| Crystal | Symmetry | Theory | Result | experiment |
|---|---|---|---|---|
| cadmium telluride | P6422 | r²SCAN+rVV10 shifted to the HSE06 gap | long-wavelength refractive index 3.07; clamped-ion dielectric permittivity ε(∞) 9.45; refractive index n (λ = 589 nm) 3.51; double refraction at long wavelengths 0.282; birefringence Δn at 589 nm 0.304; lowest photon energy with direct absorption coefficient α_dir ≥ 1 μm⁻¹ 1.28 eV | CdTe (F-43m): refractive index 2.75 (below the absorption edge); CdTe (sphalerite, F-43m): electronic permittivity 7.21 |
| Se | P212121 | r²SCAN+rVV10 shifted to the HSE06 gap | long-wavelength refractive index 2.61; clamped-ion dielectric permittivity ε(∞) 6.83; refractive index n (λ = 589 nm) 3.02; double refraction at long wavelengths 0.061; birefringence Δn at 589 nm 0.119; lowest photon energy with direct absorption coefficient α_dir ≥ 1 μm⁻¹ 2.35 eV | Se (amorphous): refractive index 2.4969 (at 1152 nm, 294 K), electronic permittivity 6.6 (298 K); Se (trigonal, P3121): size of the birefringence 1.04 |
| TlEuCl3 | Cmcm | r²SCAN+rVV10 shifted to the HSE06 gap | long-wavelength refractive index 1.86; clamped-ion dielectric permittivity ε(∞) 3.48; refractive index n (λ = 589 nm) 1.93; double refraction at long wavelengths 0.042; birefringence Δn at 589 nm 0.069; lowest photon energy with direct absorption coefficient α_dir ≥ 1 μm⁻¹ 2.57 eV | - |
| Tl6IBr5 | C2/m | r²SCAN+rVV10 shifted to the HSE06 gap | long-wavelength refractive index 2.24; clamped-ion dielectric permittivity ε(∞) 5.04; refractive index n (λ = 589 nm) 2.39; double refraction at long wavelengths 0.011; birefringence Δn at 589 nm 0.013; lowest photon energy with direct absorption coefficient α_dir ≥ 1 μm⁻¹ 2.71 eV | - |
| In2GeS4 | C2/m | r²SCAN shifted to the HSE06 gap | long-wavelength refractive index 3.09; clamped-ion dielectric permittivity ε(∞) 9.52; refractive index n (λ = 589 nm) 3.67; double refraction at long wavelengths 0.305; birefringence Δn at 589 nm 0.725; lowest photon energy with direct absorption coefficient α_dir ≥ 1 μm⁻¹ 1.85 eV | - |
| Ba5IrBr5 | C2/m | r²SCAN+rVV10 shifted to the HSE06 gap | long-wavelength refractive index 2.72; clamped-ion dielectric permittivity ε(∞) 7.41; refractive index n (λ = 589 nm) 2.29; double refraction at long wavelengths 0.478; birefringence Δn at 589 nm 0.184; lowest photon energy with direct absorption coefficient α_dir ≥ 1 μm⁻¹ 0.63 eV | - |
| CsCeSnS4 | P21/m | r²SCAN+rVV10 shifted to the HSE06 gap | long-wavelength refractive index 2.04; clamped-ion dielectric permittivity ε(∞) 4.16; refractive index n (λ = 589 nm) 2.09; double refraction at long wavelengths 0.078; birefringence Δn at 589 nm 0.090; V-number 28 | - |
| thallium(III) chloride | C2/m | r²SCAN+rVV10 shifted to the HSE06 gap | long-wavelength refractive index 1.99; clamped-ion dielectric permittivity ε(∞) 3.95; refractive index n (λ = 589 nm) 2.07; double refraction at long wavelengths 0.020; birefringence Δn at 589 nm 0.018; V-number 16 | - |